DFT-LDA gives TiSn$_2$SSe$_5$ (space group No. 156) (uniaxial strain ∥ [11-20]: +3%) a total energy per atom referenced to zero strain of 6.388 meV atom⁻¹ and a uniaxial stress (tension positive) of 2.963 GPa.

DFT (r2SCAN) gives CaPtZnGa (space group No. 160) (remark: doubtful: it includes the strain energy of another functional's geometry) an E$_{form}$ of -0.7 eV atom⁻¹.

DFT (r2SCAN) predicts that Ge$_2$Au$_2$Te$_5$ (space group No. 156) (remark: doubtful: it includes the strain energy of another functional's geometry) has an energy per atom referenced to the P-3m1-ordered phase with 29% unlike pairs of 6.619 meV atom⁻¹.

DFT (r2SCAN) predicts that Si2GeO6 (space group C222) (-1% biaxial strain in the (001) plane) has a maximum distance from Ge to its first-shell neighbors of 1.725 angstrom and a relative change in the (001) interplanar spacing of 1.220 %.

DFT (PBEsol) gives HfZrNb$_2$Se$_8$ (space group No. 25) (at p = 7.5 GPa) a DOS near E$_F$ (about ±0.4 eV) of 0.419 states/eV per atom.

DFT-LDA gives NiCu$_2$ (space group No. 225) (keeping the NiPt$_2$ lattice) a magnetic moment of 0.0 μ_B/atom.

HSE06+D3(BJ)-ATM gives Y$_2$Sc$_3$Al$_2$InN$_8$ (space group No. 25) (+5.4% shear, axes [100] and [010]) a calculated E$_{gap}$ of 1.6 eV.

SevenNet-0 (machine-learned potential) gives ErNbInC (space group No. 186) a compression modulus of 116 GPa.